Calculations on Sc4Rh7Si6 (Im-3m) with r2SCAN yield a stiffness coefficient c11 of 294 GPa, a stiffness coefficient c12 of 112 GPa and a stiffness coefficient c44 of 107 GPa.

With r2SCAN, we obtain for BaBr2·2H2O (C2/c) a me* at 2° from c of 0.34 m₀, an electron effective mass along the b axis of 0.35 m₀ and an electron eff. mass (2° off the (100) normal) of 0.39 m₀.

Calculations on C12H8CoN10 (C2/m) with r2SCAN+rVV10 yield a per-atom electron population of the occupied H(1s) states of 0.6 and a mean energy of the filled hydrogen 1s states measured from the valence band edge of -7.34 eV.

With r2SCAN, we obtain for SrMgZn (P4/nmm) an ε1 at 633 nm of -10 and an ε2 at 633 nm of 9.5.

With r2SCAN, we obtain for Ti4Co2Ga5 (P2/m) a Ti-3d N(EF) per eV per Ti atom of 0.59, a Co-3d N(EF) per eV per Co atom of 0.33, a Ga-4s N(EF) per eV per Ga atom of 0.016 and a Ga-4p N(EF) per eV per Ga atom of 0.15.

Calculations on V2O4(OH) (C2/m) with HSE06 yield a calculated direct gap Eg^dir of 1.73 eV.

Calculations on LiLa2ReO6 (P21/c) with r2SCAN shifted to the HSE06 gap yield a long-wavelength index of refraction of 2.31, a high-frequency dielectric constant ε∞ of 5.31, an index of refraction n for 589 nm light of 2.03, a static electronic birefringence of 0.117, a double refraction for 589 nm light of 0.672 and an optical absorption edge at 1 μm⁻¹ (direct transitions only) of 1.65 eV.

With r2SCAN, we obtain for ordered TiGe0.5Si0.5 (P2_1/m) a stiffness coefficient c46 of 5.8 GPa.